Simulation summary

r2SCAN+rVV10 gives Y4CI5 in No. 12 a charge-current spin polarization P_j (majority spin positive) of 0.0 %, a root-mean-square Fermi speed ⟨v_F²⟩^(1/2) of 2.54 10⁵ m/s, a smallest principal value of the plasma frequency tensor of 0.43 eV, a bulk resistivity times mean free path, ρ_0λ of 56.8 10⁻¹⁶ Ω m², a product of bulk resistivity and mean free path along the most favourable axis of 26.9 10⁻¹⁶ Ω m² and a ρλ along the worst axis of 406.1 10⁻¹⁶ Ω m².